Crystal  Symmetry  Case  Theory  Remark  b(⁹¹Zr) (axial hf coupling, A∥ = a + 2b) [MHz]
monoclinic ZrO2  P21/c  interstitial O next to interstitial O, charge +1, spin 1/2, about C1 symmetry, nucleus: Zr with 8 O at 2.10 to 2.28 Å, 2.22 Å from the atom with the most spin  DD-PBE0 on HSE06 geometries  the isotropic part lacks core polarization  -0.30